Ca2Zn4AlGe3 (No. 115) by r2SCAN => interband ε2 averaged over 800–2500 nm 14
La2Pd4Ga3Al (No. 115) by r2SCAN => ⟨q_Bader⟩(La) 1.59 e, ⟨q_Bader⟩(Pd) -1.23 e, ⟨q_Bader⟩(Ga) 0.13 e, ⟨q_Bader⟩(Al) 1.33 e